At the DFT (r2SCAN) level, an O atom (bonded to 4 In; 3.70 Å from the defect) at an O vacancy (charge +2; the missing O was bonded to 2 In and 1 Zn; nearest metals In at 2.4 Å, Zn at 2.5 Å, In at 2.6 Å, In at 3.3 Å and In at 3.6 Å) in amorphous multicomponent oxide with In, Ga and Zn cations in a mole ratio of 10:1:1 (remark: not checked against measurements; a learned potential made the glass; the structure isn't a minimum in HSE06; includes a lasting rearrangement of the glass; without the cell's charged background, about 0.2 eV higher per unit of positive charge; with the core hole its sign may differ) shows an initial-state O 1s binding-energy shift (relative to its element's mean in the defect-free film) of 0.41 eV and an initial-state O 1s binding-energy shift (relative to the same atom without the defect) of -0.23 eV.

According to RPBE + harmonic transition-state theory on rescaled rev-vdW-DF2 geometries and vibrations, diffusion of S toward the bulk at the stepped Ir(211) surface (1.4 S atoms/nm², from its most stable site on the surface to that up to 2.15 Å deep) (remark: not checked against measurements; the saddle leads to a state with a displaced host atom) has a log10 of the rate constant in s⁻¹ (200 °C) of -31.2, a log10 of the rate constant in s⁻¹ (300 °C) of -23.5 and a log10 of the rate constant in s⁻¹ (400 °C) of -18.1.

According to transition-state theory with Eckart tunneling on PBE0-D3(BJ)//ωB97X-D3(BJ), Ta(OH)3Cl2 + H2O → Ta(OH)4Cl + HCl (gas-phase protonolysis) (remark: the same calculation in ωB97M-V missed its lab check on rates) has a log10 of the rate constant in cm³ molecule⁻¹ s⁻¹ (100 °C, high-pressure limit) of -14.6, a log10 of the rate constant in cm³ molecule⁻¹ s⁻¹ (200 °C, high-pressure limit) of -14.3, a log10 of the rate constant in cm³ molecule⁻¹ s⁻¹ (300 °C, high-pressure limit) of -14.1 and a log10 of the rate constant in cm³ molecule⁻¹ s⁻¹ (400 °C, high-pressure limit) of -14.0.

According to ωB97X-D3(BJ), the prereaction complex for gas-phase formation of CuBr and HCl from CuCl and HBr by protonolysis (singlet) has an entropy at 298 K and 1 bar relative to the separated reactants of -114.3 J/(mol K) and a total Hirshfeld charge on the first reactant's atoms of -0.22 e.